Simulation summary

compound, symmetry, case, functional, remark, surface energy [J/m²]
TiSiC2, "P6_3mc, hexagonal", "(11-20) face, 6.4 Å film", PBE, doubtful: it includes the strain energy of another functional's geometry, 1.97
brizziite (sodium metaantimonate), -, "(11-20) face, 8.0 Å film", PBEsol, -, 1.09
InGaNAs, "R3m, rhombohedral", "(11-20) face, 5.7 Å film", PBE, -, 0.65
KHgSb, "P6_3/mmc, hexagonal", "(11-20) face, 4.8 Å film", PBEsol, -, 0.39